We ran r2SCAN molecular dynamics on the recoil ejection of OH from the surface of reconstructed OH-terminated amorphous Al2O3 (7.591 eV of recoil energy imparted along the outward normal to the entire OH moiety, attached via 1 O–Al bond with its O lying 0.41 Å beneath the topmost atom, 1.11 nm² simulation cell, 0 K, single run) (remark: a learned potential made the glass) and found that its magnetic moment within the OH's atomic spheres (at 5.96 fs) is 0.00 μB, its magnetic moment within the OH's atomic spheres (at 12.73 fs) is 0.00 μB, its magnetic moment within the OH's atomic spheres (at 20.79 fs) is 0.00 μB, its magnetic moment within the OH's atomic spheres (at 29.79 fs) is 0.37 μB, its magnetic moment within the OH's atomic spheres (at 43.29 fs) is 0.54 μB and its magnetic moment within the OH's atomic spheres (at 58.29 fs) is 0.60 μB.